ScHf3N4 in Pm-3m was studied in MACE-MPA-0 (machine-learned potential), where its volume equals 11.6 A^3/atom.
BaSrCu2Ga2 in P-3m1 was studied in DFT (LDA), where its volume equals 23.3 A^3/atom.